Simulation summary

compound & case & method & remark & result \\
\hline
bare W(110) surface & Cl atom (in Cl3MoO; bonded to Mo, and to W of the surface) of the adsorbed product of the step MoOCl4 → MoOCl3* + Cl*, adsorption density 0.88 nm⁻² & r2SCAN+rVV10 & not fully relaxed in its magnetic state; the product may have lower forms & r(Cl-Mo) 2.52 Å; interatomic distance of the Cl-W bond (adsorbate to substrate) 2.53 Å; height h above the top non-H atom of the adsorbate-free slab 2.6 Å \\
Ru(0001)-p(2×2)-O (θ = 1/4, hcp sites) & Cl atom (bonded to Mo, and to 2 Ru of the surface) of intact adsorbed MoCl5, adsorption density 0.99 nm⁻² & r2SCAN+rVV10 & at best metastable, as a reacted form is lower & r(Cl-Mo) 2.63 Å; interatomic distance of the Cl-Ru bond (adsorbate to substrate) 2.44 Å; height h above the top non-H atom of the adsorbate-free slab 0.9 Å \\
α-cristobalite SiO2(101) with 4.9 single silanols per nm² & Cl atom (in Cl2HMoOS; bonded to Mo; one of 2 alike) of the adsorbed product of the step O-MoOCl3* + H2S → O-MoOCl2(SH)* + HCl (earlier: MoOCl4 binds at O-H and loses Cl as HCl), coverage 0.61 per nm² & r2SCAN+rVV10 & the product may have lower forms & r(Cl-Mo) 2.31 Å; height h above the top non-H atom of the adsorbate-free slab 3.1 Å \\
bare, unpassivated NiSi(010) (space group No. 62, Pnma setting, b shortest) & Cl atom (bonded to Mo) of intact adsorbed MoCl5, adsorption density 0.89 nm⁻² & r2SCAN+rVV10 & the thin slab distorts; the surface is metastable, as it has a lower form; partly dissociated, with a bond stretched by over 18%; at best metastable, as a reacted form is lower & r(Cl-Mo) 2.30 Å; height h above the top non-H atom of the adsorbate-free slab 4.2 Å \\